[WC] zirconium aluminum carbide (Zr2Al3C4) (P63/mmc), sheared by +1.5% between the [0001] and [11-20] axes: density of states within about 0.4 eV of the Fermi energy = 0.113 states/eV per atom
[PBE] hafnium titanate (P-4m2), under an applied pressure of 12 GPa (remark: doubtful): hole effective mass (harmonic mean over directions) = 1.132 mₑ